Crystal	System	Theory	Remark	Total energy relative to the ferroelectric orthorhombic phase (Pca21) [meV per formula unit]
m-phase HfO2 (P21/c) containing yttrium at 12.5% and tantalum at 12.5% of all cations	σ = 0, single SQS configuration, Hf24Y4Ta4O64	r2SCAN	not checked against measurements	-40.9
t-phase (P42/nmc) HfO2 with Sn dopants on 3.12% of cation sites and non-charge-compensating vacancies on 1.56% of O sites	σ = 0, single SQS configuration, Hf31SnO63	HSE06 on r²SCAN+rVV10 geometries	the same calculation in r2SCAN+rVV10 missed its lab check	58.8
Y-doped m-HfO2 (P21/c), 12.5 cat% Y, with 3.12% compensating O vacancies	σ = 0, single SQS configuration, Hf28Y4O62	PBEsol	not checked against measurements	-33.7
tetragonal (P42/nmc) HfO2:Sr with Sr at a cation-site fraction of 6.25% and compensating V_O at an O-site fraction of 3.12%	σ = 0, single SQS configuration, Hf30Sr2O62	r2SCAN	the same calculation in r2SCAN+rVV10 missed its lab check; the tetragonal cell is distorted, and is tetragonal only on average	-12.2
tetragonal Hf0.5Zr0.5O2 (P42/nmc) whose cation sites are 12.5% Y and 6.25% Ge and whose O sites are 3.12% vacant for charge compensation	σ = 0, single SQS configuration, Hf13Zr13Y4Ge2O62	HSE06 on r²SCAN+rVV10 geometries	the same calculation in r2SCAN+rVV10 missed its lab check	-34.1
ZrO2 in the antipolar Pbca structure with a cation-site Ce doping level of 6.25%	σ = 0, single SQS configuration, Zr30Ce2O64	r²SCAN+rVV10	not checked against measurements	-9.7
m-phase HfO2 (P21/c) containing yttrium at 6.25% and niobium at 6.25% of all cations	σ = 0, single SQS configuration, Hf28Y2Nb2O64	r2SCAN	not checked against measurements	-52.8
antipolar orthorhombic (Pbca) HfO2 with Si on 6.25% of the cation sites and uncompensated vacancies on 3.12% of the O sites	stress-free, one quasi-random Hf30Si2O62 cell	PBEsol	not checked against measurements	3.4
ZrO2 in the tetragonal P42/nmc phase with 3.12% indium and 3.12% tantalum substitution on the cation sublattice	σ = 0, single SQS configuration, Zr30InTaO64	r2SCAN	the same calculation in r2SCAN+rVV10 missed its lab check	31.9
HfO2 (monoclinic, P21/c) with an overall Al cation-site occupancy of 12.5%, a compensating O-site vacancy fraction of 3.12% and dopants filling in sequence consecutive cation planes parallel to the polar phase's ac plane	Hf28Al4O62 periodic cell, no epitaxial constraint, relaxed lattice	r2SCAN	not checked against measurements	-60.2
tetragonal (P42/nmc) Hf0.5Zr0.5O2:Nd with Nd at a cation-site fraction of 12.5% and compensating V_O at an O-site fraction of 3.12%	σ = 0, single SQS configuration, Hf14Zr14Nd4O62	PBEsol	the same calculation in r2SCAN+rVV10 missed its lab check	-19.4
m-phase ZrO2 (P21/c) containing yttrium at 3.12% and tantalum at 3.12% of all cations	σ = 0, single SQS configuration, Zr30YTaO64	LDA	not checked against measurements	-37.1
antipolar orthorhombic (Pbca) Hf0.5Zr0.5O2 with In on 12.5% of the cation sites and Ta on 12.5% of the cation sites	stress-free, one quasi-random Hf12Zr12In4Ta4O64 cell	PBEsol	not checked against measurements	-12.6
tetragonal (P42/nmc) HfO2 with La on 6.25% of the cation sites and F on 3.12% of the anion sites	stress-free, one quasi-random Hf30La2O62F2 cell	LDA	the same calculation in r2SCAN+rVV10 missed its lab check	47.5
tetragonal (P42/nmc) ZrO2 with Y on 6.25% of the cation sites, Gd on 6.25% of the cation sites and compensating vacancies on 3.12% of the O sites	stress-free, one quasi-random Zr28Y2Gd2O62 cell	LDA	the same calculation in r2SCAN+rVV10 missed its lab check; a more distorted form of the stress-free polar phase is lower	-74.3
tetragonal (P42/nmc) Hf0.5Zr0.5O2 with Y on 3.12% of the cation sites, Ga on 3.12% of the cation sites and compensating vacancies on 1.56% of the O sites	stress-free, one quasi-random Hf15Zr15YGaO63 cell	r²SCAN+rVV10	this method missed its lab check	13.6